First-principles data

We ran r2SCAN+D4 on C2N4Se2 (space group C2/m) and found that its D_calc is 3.10 g cm⁻³ and its energy relative to competing phases is 515 meV atom⁻¹.
When Li3YCrN3 (space group R-3) is calculated with r²SCAN, the D_calc is 4.00 g cm⁻³ and the E_coh per atom is 4.29 eV per atom.
When orthorhombic NaTmF4 (space group #63) is calculated with r²SCAN, the formation enthalpy is -4.00 eV per atom.
We ran PBEsol on orthorhombic PbTi2SnO6 (space group #25) and found that its formation enthalpy is -2.37 eV per atom.
When rhombohedral FeCr3S6 (space group #148) is calculated with r²SCAN, the V/N is 17.5 Å³/atom.
We ran r2SCAN+U on FeS2O6F2 (space group P1) and found that its D_calc is 3.04 g cm⁻³ and its energy relative to competing phases is 23 meV atom⁻¹.
When cubic LiGeCl3 (space group #198) is calculated with r2SCAN+rVV10, the theoretical electronic band gap is 3.88 eV.
We ran HSE06 on tetragonal CsAuSe (space group #139) and found that its total magnetic moment per atom is 0.00 μB per atom.
When Mn2SeS (space group Cmc21) is calculated with r2SCAN+rVV10, the V/N is 22.5 Å³/atom.
We ran r2SCAN+U on orthorhombic Ca2CrO3 (space group #71) and found that its largest atomic magnetic moment is 2.68 Bohr magnetons, its magnetic polarization J is 0.00 T and its FM stabilisation energy against the most favourable competing order is -318 meV per magnetic atom.
We ran PBE on Ca5(BO3)3F (space group Cm) and found that its D_calc is 2.82 g cm⁻³, its energy relative to competing phases is -13 meV atom⁻¹ and its E_coh per atom is 6.20 eV per atom.
When CsFeSiO4 (space group F-43m) is calculated with r2SCAN+U, the V/N is 18.5 Å³/atom.
We ran r²SCAN on SrTaSbO6 (space group P-6c2) and found that its formation enthalpy is -2.63 eV per atom.
We ran r²SCAN on tetragonal SrRh6As4 (space group #139) and found that its formation enthalpy is -0.70 eV per atom.
We ran r²SCAN on tetragonal UNpSe5 (space group #105) and found that its D_calc is 8.81 g cm⁻³, its E_coh per atom is 4.62 eV per atom and its density of states at the Fermi level is 0.33 per eV per atom.
When tetragonal Mg(BF4)I (space group #138) is calculated with PBEsol, the D_calc is 3.27 g cm⁻³.
When orthorhombic BaPd2Ag2In (space group #65) is calculated with r²SCAN, the shear modulus G is 27 GPa and the Young's modulus (Y) is 71 GPa.
When triclinic Bi2B2O3Te3 (space group #2) is calculated with r2SCAN+rVV10, the shear modulus G is 17.6 GPa and the Young's modulus (Y) is 45.2 GPa.
When orthorhombic SrTi2O4 (space group #63) is calculated with r²SCAN, the theoretical smallest direct band-gap energy E_g,dir is 0.22 eV.
We ran r²SCAN on rhombohedral Yb2AsI (space group #166) and found that its formation enthalpy is -1.57 eV per atom.
We ran HSE06 on hexagonal RbBeP (space group #194) and found that its theoretical electronic band gap is 1.55 eV.
When trigonal Te4Se5 (space group #156) is calculated with r2SCAN+rVV10, the D_calc is 5.88 g cm⁻³, the energy relative to competing phases is 29 meV atom⁻¹ and the E_coh per atom is 2.58 eV per atom.
When trigonal ZnMnO2 (space group #156) is calculated with r2SCAN+U, the largest atomic magnetic moment is 3.98 Bohr magnetons, the magnetic polarization J is 0.00 T and the FM stabilisation energy against the most favourable competing order is -111 meV per magnetic atom.
We ran r²SCAN on BaLa2ZrO6 (space group R-3) and found that its V/N is 17.2 Å³/atom.
We ran HSE06 on orthorhombic sodium trifluoroberyllate (NaBeF3) (space group #62) and found that its theoretical smallest direct band-gap energy E_g,dir is 8.83 eV.
We ran r2SCAN+U on cubic Ba2CoTcO6 (space group #225) and found that its theoretical electronic band gap is 0.11 eV.
We ran r2SCAN+rVV10 on Na2AgAs (space group Cmcm) and found that its D_calc is 4.26 g cm⁻³, its energy relative to competing phases is -50 meV atom⁻¹ and its E_coh per atom is 2.57 eV per atom.
We ran r2SCAN+rVV10 on NaAu3Tl2As2 (space group R3m) and found that its formation enthalpy is -0.16 eV per atom.
We ran r²SCAN on orthorhombic NaCaMn2O5 (space group #26) and found that its total magnetic moment per atom is 0.11 μB per atom.
We ran HSE06 on trigonal Tl2SnAs2O6 (space group #164) and found that its theoretical electronic band gap is 3.39 eV.
When hexagonal K2PbBi3 (space group #194) is calculated with r²SCAN, the D_calc is 7.00 g cm⁻³, the energy relative to competing phases is 17 meV atom⁻¹, the E_coh per atom is 2.25 eV per atom and the density of states at the Fermi level is 0.47 per eV per atom.
When chalcopyrite CuBSe2 (space group I-42d) is calculated with r²SCAN, the D_calc is 5.71 g cm⁻³ and the E_coh per atom is 3.97 eV per atom.